formula & case & method & remark & result \\
\hline
Ga dangling bond back-bonded to three N atoms near the interface of SiO$_{2}$ on the polar faces of GaN & 0.7 Å into the GaN from interface 1, the Ga face, (0001), of GaN against SiO2, total charge 0, reaction: among the atoms of Ga-H + HF, a step that breaks Ga-H and F-H and forms Ga-F, Ga-H and H-H & HSE06 & one path at one site in one model; a more direct path may be much lower; an end point may not be fully relaxed; r2SCAN's zero-point terms may not suit the hybrids; not checked against measurements & E$_{TS}$ − [E(neutral passivated site) + E(HF, gas)] -0.32 eV \\
near-interface Si dangling bond with three O back-bonds at SiO$_{2}$/Si(110) & 4.3 Å into the amorphous SiO2 from interface 2, total charge 0, reaction: Si-H + HF → Si-F + H2 & RPBE & one path at one site in one model; not checked against measurements & E$_{TS}$ − [E(neutral passivated site) + E(HF, gas)] 1.77 eV; energy of the final configuration relative to an isolated uncharged passivated centre and one HF molecule in vacuum -0.72 eV; reaction energy ΔE$_{r}$ with non-interacting reactants and non-interacting products -1.11 eV \\